First-principles data

Ge substituting for P (site 1 of 3) in Ga4P3As [R3m] (1 in 12) was studied in DFT-PBEsol (remark: doubtful), where its net spin magnetisation per cell equals 0.428 μ_B and its largest local spin magnetic moment μ_spin equals 0.063 μ_B. Within DFT-PBE, Zr-site Hf in Sr2Zr2Ir4Ga [C2/m] (doped with 16.7% hafnium) is found to have an a-axis lattice constant of 10.99 Å, a lattice constant b of 4.055 Å, a c of 8.993 Å, a mean dopant-site bond length (CN = 5) of 2.775 Å and a change in average atomic volume of -0.132 %. The (11-20) facet of SrZrO2 [R3m] (film 5.4 angstroms in thickness) was studied in DFT-PBEsol, where its IP equals 2.75 eV. The (11-20) facet of BeGeAs2 [R3m] (film 3.8 angstroms in thickness) was studied in rev-vdW-DF2, where its calculated minimum direct band gap equals 1.356 eV. Within DFT-r2SCAN, a neutral vacant Sb site in gallium antimonide (GaSb) [P3m1] (36-site supercell, μ_Sb at the Sb-rich limit) (remark: doubtful: it includes the strain energy of another functional's geometry) is found to have an E_f of 3.04 eV. Within DFT-PBE, the (0001) surface of alpha-quartz SiO2 [P3121] (7.3 Å film) is found to have a conduction band minimum below the vacuum level of 4.78 eV. As measured, SiO2 (amorphous) has an electron affinity of 0.9 eV (300 K, approximate). The (10-10) facet of Sc2AlN3 [P-3m1] (film 8.0 angstroms in thickness) was studied in DFT-PBEsol, where its mean nearest-neighbor separation equals 1.995 Å, its distance between the top and bottom atomic planes of the slab equals 6.724 Å and its minimum nearest-neighbour distance equals 1.881 Å. Within DFT-PBEsol, a neutral vacant N site (site 2 of 2) in Ta6CN2 [P312] (calculated in a cell of 27 atoms) is found to have an average displacement of first-nearest-neighbor atoms away from the defect site of 0.011 Å and a largest atomic shift in the host crystal of 0.033 Å. Within DFT-PBEsol, Co3Ni3Sb2 [P4mm] is found to have a density of electronic states g(E) within roughly 0.4 eV on either side of the Fermi level of 0.886 states/eV per atom and a largest local spin magnetic moment μ_spin of 0.547 μ_B. The (11-20) facet of Cd2HgSeTe2 [P3m1] (film 9.0 angstroms in thickness) was studied in HSEsol, where its calculated energy gap equals 1.80 eV. Within DFT-r2SCAN, Si-site Ge (10-fold site) in Ti3NiSi4 [Pm] (doped with 25% germanium) is found to have a density of electronic states g(E) within roughly 0.4 eV on either side of the Fermi level of 0.480 states/eV per atom. Within DFT-PBEsol, neutral Si on the Ge site in GeSiCSn [P3m1] (36-atom supercell, referenced to the pure elements) (remark: doubtful: it includes the strain energy of another functional's geometry) is found to have an E_f of -0.03 eV. A 2D sheet of ZrAsBr [P3m1] (layer number N = 1) was studied in optB88-vdW, where its formation energy from the elements equals -1.02 eV/atom. Within DFT-PBE, the (111) surface of VPt3 [Pm-3m] (8.9 Å film) is found to have a net spin moment of 0.21 μ_B/atom. Within HSE06@PBE, the (010) facet of GaAlNP [Cm] (film 5.2 angstroms in thickness) is found to have a calculated minimum direct band gap of 2.026 eV. The (110) facet of zincblende gallium bismuthide [F-43m] (film 6.7 angstroms in thickness) was studied in vdW-DF-cx, where its surface energy σ equals 0.49 J/m^2.